Simulation summary

* perovskite BaTiO$_{3}$ with 1 Ba replaced by La and 1 Ti by Sc in a supercell of 8 formula units, one quasi-random cell, stress-free, space group R3m: r2SCAN+rVV10 (remark: not checked against measurements) effective coordination number of La 11.0, largest displacement of La from its ideal site 0.20 Å, mean bond length of Ti 1.950 Å, shortest bond of Ti 1.872 Å, effective coordination number of Ti 5.3, largest displacement of Ti from its ideal site 0.19 Å